Calculated properties

rutile germanium(IV) oxide (110) surface, film 12.5 angstroms in thickness by DFT-r2SCAN => mean distance to the nearest neighbour 1.839 Å, distance between the film's outermost nuclei 11.95 Å, shortest distance between two atoms 1.788 Å
Hg₃Se₂Te (010) surface (Imm2), film 13.6 angstroms in thickness by DFT-PBE => mean distance to the nearest neighbour 2.683 Å, distance between the film's outermost nuclei 11.80 Å, shortest distance between two atoms 2.640 Å